Calculated properties

formula, symmetry, case, theory, result
Bi3Sb3Se2Te7, "Cm, No. 8", "P_Se defect (next to 1 Bi and 2 Sb), substitution level 1/6", rVV10, substitution energy E_sub 1.15 eV
MoN, "P3m1, No. 156", "Sn_Mo defect, substitution level 1/18", r²SCAN, mean density of states in a window of roughly ±0.4 eV centred on E_F 0.537 states/eV per atom